First-principles data

Task: estimate the r2SCAN meta-GGA result for rhombohedral Rb$_4$TlAc$_3$O$_8$ (R$\bar{3}$m, #166).
Answer: distance to the convex hull 52 meV per atom, atomisation energy per atom 4.69 eV atom⁻¹, mass density 6.92 g/cc and SOC-corrected formation energy -2.282 eV atom⁻¹

Task: estimate the r2SCAN meta-GGA result for tetragonal V$_4$WFe$_5$ (P4/mmm, #123).
Answer: calculated E$_g$ 0.00 eV

Q: What does r²SCAN+U+rVV10 give for trigonal RbMnAcBr$_6$ (P$\bar{3}$1c, #163)?
A: The largest spin magnetic moment in an atom-centered sphere is 4.58 μB.

Task: estimate the r2SCAN meta-GGA result for cubic Sm$_3$Rh$_4$Ge$_{13}$ (Pm$\bar{3}$n, #223).
Answer: Fermi-level density of states 0.27 per eV per atom

Q: What does r²SCAN+rVV10 give for monoclinic Sr$_4$AuBi$_2$Sb$_2$ (C2/m, #12)?
A: The R(450 nm) is 48 %, the R(550 nm) is 46 %, the R(633 nm) is 44 % and the R(650 nm) is 43 %.

Q: What does r2SCAN meta-GGA give for cubic La$_6$Pb$_2$C (Fm$\bar{3}$m, #225)?
A: The enthalpy of formation is -0.53 eV atom⁻¹.

Task: estimate the r2SCAN meta-GGA result for tetragonal ZrCrPt$_{14}$ (P4/mmm, #123).
Answer: number of electrons in occupied 4d states per Zr atom 2.9, occupied Zr 4d band centre relative to E$_F$ -3.82 eV, number of electrons in occupied 3d states per Cr atom 4.8, occupied Cr 3d band centre relative to E$_F$ -2.14 eV, number of electrons in occupied 5d states per Pt atom 8.9 and occupied Pt 5d band centre relative to E$_F$ -3.41 eV

Q: What does r2SCAN meta-GGA give for tetragonal Sc$_5$CoAu$_4$ (P4/mmm, #123)?
A: The number of electrons in occupied 3d states per Sc atom is 1.9, the occupied Sc 3d band centre relative to E$_F$ is -2.27 eV, the number of electrons in occupied 3d states per Co atom is 7.8, the occupied Co 3d band centre relative to E$_F$ is -2.05 eV, the number of electrons in occupied 5d states per Au atom is 9.6 and the occupied Au 5d band centre relative to E$_F$ is -5.25 eV.